Crystal, Space group, System, Functional, MFA Curie temperature from a fit to different magnetic orderings [K]
CrSI, P4₂/mmc, transition: Curie, "r2SCAN+rVV10 fit to orders, mean field", 262